DFT results

Within DFT (r2SCAN), HfO2: polar orthorhombic HfO2 with 1 O, 1 Si, 1 Y and 1 H added, and 2 Hf removed, in charge state −2, structure 6a893d is found to have a ΔE vs. initial structure of -1.05 eV. the (001) face of silicon after addition of 1 arsenic, 2 boron and 1 hydrogen atoms (structure no. 241321) was studied in DFT (r2SCAN), where its ΔE vs. initial structure equals -4.78 eV.